Simulation summary

crystal	symmetry	case	functional	remark	hole conductivity effective mass (directional harmonic mean) [m_e]
orthorhombic AgAuO	Cmme, No. 67	-	GGA-PBE	-	0.284
rocksalt silver(I) chloride	Fm-3m, No. 225	(111)-plane biaxial strain: +1.6%	GFN1-xTB (tight binding)	doubtful	0.904
monoclinic ordered Sn1.5Ge0.5SiN4	Pm, No. 6	uniaxial [010] strain of -0.75%	GGA-PBE	doubtful	1.537
tetragonal Pb2OS	P-4m2, No. 115	-	GLLB-SC	-	0.746